Computed values

Within r2SCAN, the neutral H interstitial (H_i) in Cs1 Te5 Ti1 U1 (space group Pmma, No. 51) (32-atom cell, chemical potentials of the pure elements) (remark: doubtful: it includes the strain energy of another functional's geometry) is found to have a formation energy of 0.5 eV.